DFT results

O3-CoLiO2, under uniaxial strain of +1% in the [0001] direction
functional: GGA-PBE
ΔE vs. the undeformed cell: 0.395 meV atom⁻¹
uniaxial stress (+ tensile, − compressive): 1.959 GPa